DFT results

Crystal; Symmetry; Functional; Lowest optical phonon at the zone centre (negative if imaginary) [cm⁻¹]
KCdSb; P4/nmm; SevenNet-0+D3(BJ) (machine-learned potential); 33.80